DFT results

C2CuNZr4 (R-3m, no. 166), Cu_N^{0} center, supercell of 32 atoms by r²SCAN => mean radial displacement of the defect's first coordination shell (positive outward) 0.130 Å, maximum host-atom displacement 0.130 Å
Cd4HgS3Te3Zn (Cm, no. 8) by PBE0 => calculated energy gap 1.3 eV
In4LaPd2Y (Amm2, no. 38) by GGA-PBEsol => K0 88 GPa
Mg2Pd5PtB (I4mm) by PET-OMat-S (machine-learned potential) => K0 143 GPa
Au2Pd8Te(110) slab (C2/m, no. 12), film thickness 3.9 Å by PET-MAD-S 1.6 (machine-learned potential) => surface energy 1.5 J m-2
AsCaK (P4/nmm, no. 129), V_As^{0} center, pure-element reservoirs, 24-atom supercell by AM05 (remark: doubtful: it includes the strain energy of another functional's geometry) => formation energy E_f 4.0 eV
A15 GeMo3, W_Mo center, 1-in-24 replacement by PET-MAD-S 1.6 (machine-learned potential) => substitutional energy 0.4 eV
N5Ti2Zr3 (C2/m, no. 12), Hf_Zr center (site 1 of 2), 1-in-15 replacement by GGA-PBEsol => density of electronic states g(E) within roughly 0.4 eV on either side of the Fermi level 0.369 states/eV per atom
MgV2Ga4 (I4/mmm) by GGA-PBEsol => density of electronic states g(E) within roughly 0.4 eV on either side of the Fermi level 0.575 states/eV per atom
AlAu3Ca2Ga4 (C222, no. 21), Ge_Ga center (site 2 of 3), 1-in-12 replacement by r2SCAN+SOC (remark: doubtful: it includes the strain energy of another functional's geometry) => substitutional energy 0.4 eV
CsGaH4(100) slab (Pnma, no. 62), film thickness 4.9 Å by r²SCAN => electron affinity (EA) 0.9 eV
Sb2TiV5 (P-4m2, no. 115), Ti_V^{0} center (site 1 of 2), supercell of 32 atoms by HSE => density of electronic states g(E) within roughly 0.4 eV on either side of the Fermi level 0.646 states/eV per atom
C15 NbCo2 (Fd-3m), Ru substituting for Co, 1 in 16 by GGA-PBEsol => density of electronic states g(E) within roughly 0.4 eV on either side of the Fermi level 1.500 states/eV per atom
FMoO4Sc (C2/m, no. 12), F_i^{0} center, supercell of 28 atoms by LDA => net spin magnetic moment per cell 1 μB, largest on-site spin moment 0.214 μB
Cs4ClI3 (Cmmm) by LDA => calculated largest energy gap near the Fermi level 3.446 eV, calculated energy gap between occupied and unoccupied states 3.446 eV
Pu2Ni2Sn (P4/mbm), (100) surface, 3.5 Å film by LDA (remark: not the ground state; doubtful: it includes the strain energy of another functional's geometry) => surface energy 1.6 J m-2
MnAgIn2Se2S2 (Fmm2) by vdW-DF2 (remark: doubtful: it includes the strain energy of another functional's geometry) => enthalpy of mixing ΔH_mix from the I-42m end members MnAgIn2Se4 and MnAgIn2S4 2.969 meV/atom
CNSTl (Pbcm, no. 57) by r²SCAN => lattice parameter a 6.809 Å, b lattice parameter 6.766 Å, unit-cell edge length c 7.500 Å, ρ 5.045 g cm⁻³, average nearest-neighbour interatomic distance 1.761 Å, minimum distance between any two atoms 1.187 Å [observed: density 4.96 g/cm³]
MoSSe2TeW (Cm, no. 8) by HSE06+D3 => ρ 7.825 g cm⁻³, average nearest-neighbour interatomic distance 2.481 Å, lattice parameter a 11.36 Å, b lattice parameter 6.566 Å, unit-cell edge length c 7.643 Å, lattice angle β of the conventional cell 117.2 °
BiCdSb (P3m1, no. 156) by MS-PBEl => density of electronic states g(E) within roughly 0.2 eV on either side of the Fermi level 0.446 states/eV per atom
Ti2PdAl8 (P4/mmm) by rev-vdW-DF2 => density of electronic states g(E) within roughly 0.4 eV on either side of the Fermi level 0.495 states/eV per atom
CuHgInTe3(010) slab (Cm, no. 8), film thickness 6.7 Å by r²SCAN => average nearest-neighbour interatomic distance 2.632 Å, height difference between the highest and lowest nuclei in the film 5.059 Å, minimum distance between any two atoms 2.515 Å
Al3As5In3P (R3, no. 146), Al_i^{0} center, pure-element reservoirs, 24-atom supercell by r2SCAN+D3(BJ) (remark: doubtful: it includes the strain energy of another functional's geometry) => formation energy E_f 2.8 eV
InNp2Pt2 (P4/mbm, no. 127) by LDA => density of electronic states g(E) within roughly 0.2 eV on either side of the Fermi level 3.397 states/eV per atom, spin polarisation in the vicinity of the Fermi level 79.92 %, largest on-site spin moment 3.403 μB
MnNiS4 (C2/m), sheet, 2 layers by rVV10 => work function φ 6.0 eV
MgCuAs (P63mc), (10-10) surface, 17.7 Å film by vdW-DF (remark: doubtful: it includes the strain energy of another functional's geometry) => surface energy 0.9 J m-2
CaGeZn(10-10) slab (P-62m, no. 189), film thickness 6.0 Å by BEEF-vdW => work function φ 3.3 eV
Ag2CoCu (Pmm2, no. 25) by r²SCAN (remark: doubtful: the run may have ended in a false, metastable or unconverged electronic or spin state) => largest on-site spin moment 2.061 μB
CuHfPd(110) slab (I4mm, no. 107), film thickness 11.9 Å by r²SCAN => density of electronic states g(E) within roughly 0.2 eV on either side of the Fermi level 0.485 states/eV per atom
La4PdAg3 (P4/mmm) by HSE => density of electronic states g(E) within roughly 0.4 eV on either side of the Fermi level 0.736 states/eV per atom
KMgRbSnTe4 (I222, no. 23) by SCAN => calculated energy gap 1.3 eV
Hf8Co4Sn3Sb (Cm) by HSE (remark: doubtful: it includes the strain energy of another functional's geometry) => enthalpy of mixing ΔH_mix from the P21/m end members Hf2CoSn and Hf2CoSb -0.088 meV/atom